First-principles data

Q: What does PET-MAD-S 1.6+D3(BJ) (machine-learned potential) give for In2Ga2S3Se (P3m1)?
A: The heat of formation is -0.74 eV/atom.

Task: estimate the GGA-PBEsol result for TiCuNiAl intermetallic (#99).
Answer: heat of formation -0.37 eV/atom

Task: estimate the r²SCAN result for the calcium zirconium silicide CaZrSi2 (#38) (remark: doubtful: it includes the strain energy of another functional's geometry).
Answer: heat of formation -0.61 eV/atom

Task: estimate the PET-OMat-S (machine-learned potential) result for the tantalum niobium phosphide TaNbP2 (#5).
Answer: heat of formation -0.95 eV/atom